Simulation summary

formula  space group  functional  result
PtSc6S4  Cmcm, No. 63  r²SCAN  states at the Fermi level 0.45 per eV per atom
Ti5Ta5Nb2  P-1, No. 2  r²SCAN  states at Fermi level with spin-orbit coupling 1.49 per eV per atom; cohesive energy with spin-orbit coupling 6.07 eV/atom